Compound	Space group	Functional	Remark	Highest Γ-point phonon frequency [cm^-1]
RhRuZn2	Fm-3m, No. 225	DFT (PBEsol)	without LO-TO splitting	240